LAK run on RbCdIrBrCl5 in #1 (remark: doubtful: it includes the strain energy of another functional's geometry) finished: mixing enthalpy with respect to P312 RbCdIrCl6 and P312 RbCdIrBr6 = -1.144 meV atom⁻¹